Formula & Symmetry & Case & Method & Minimum V–P interatomic distance in charge state +1 [Å] & Vanadium displacement from the lattice site in the +1 charge state [Å] & Minimum V–P interatomic distance in charge state 0 [Å] & Vanadium displacement from the lattice site in the 0 charge state [Å] & Minimum V–P interatomic distance in charge state -1 [Å] & Vanadium displacement from the lattice site in the -1 charge state [Å] \\
\hline
Al$_3$GaP$_4$ & P-43m & vanadium-on-gallium substitution, chemically ordered alloy & DFT (r2SCAN) & 2.35 & 0.01 & 2.39 & 0.01 & 2.42 & 0.10 \\